DFT results

crystal; symmetry; system; theory; remark; result
FeAl6Si2; P-62m; Ge substituting for Si, 1 in 6; LDA; -; DOS near EF (about ±0.4 eV) 0.367 states/eV per atom
wolframite-type MgMoO4(0 0 1) surface; -; d_slab = 4.9 Å; LDA; -; conduction band minimum below the vacuum level 4.41 eV
Mo12PtGe3; No. 47; neutral missing Ge atom (site 2 of 2), 32-atom cell, chemical potentials of the pure elements; r2SCAN+rVV10+SOC; doubtful: it includes the strain energy of another functional's geometry; energy of formation 3.58 eV
Ge2PtS2Te2; No. 12; nanosheet, 2-layer; BEEF-vdW; -; theoretical minimum vertical band gap 0.827 eV
TlInF3; No. 139; -; LDA; -; harmonic average of the effective mass of holes over crystal directions 3.140 m0
Hf2IrNi3Si4; No. 115; Co atom occupying a Ni lattice site (8-fold site), substituted fraction x = 1/12; SOGGA; -; substitution energy E_sub -0.14 eV
MgCd2Te3; Cc; (010) surface, 13.7 Å film; r2SCAN+SOC; doubtful: it includes the strain energy of another functional's geometry; surface formation energy 0.32 J m⁻²
Co3Si; No. 194; Nb atom occupying a Co lattice site, substituted fraction x = 1/18; r2SCAN; -; substitution energy E_sub 0.01 eV